DFT results

GaInSc2O6 (P-6m2, hexagonal) by PBEsol => electron effective mass 0.39 mₑ
Sn5S8Se2 (P3m1) by PBE+D3(BJ) => electron effective mass 0.38 mₑ
ZrHf2Sr3O9 (P4/mmm, tetragonal), +1.5% biaxial strain in the (001) plane by PBEsol => electron effective mass 0.51 mₑ
Ge3Si3N8 (R3, rhombohedral), +0.75% uniaxial strain along [0001] by PBEsol => electron effective mass 0.35 mₑ
Zr3HfO8 (P-42m, tetragonal) by LDA => electron effective mass 0.79 mₑ
SnSiO4 (Pmn2_1, orthorhombic) by PBE => electron effective mass 0.28 mₑ
MoZrLi2O6 (R3, rhombohedral), at 2.5 GPa by PBEsol (remark: doubtful) => electron effective mass 1.44 mₑ
Mg3Cd2O5 (Immm), +3% biaxial strain in the (001) plane, other dimensions held by PBE => electron effective mass 0.23 mₑ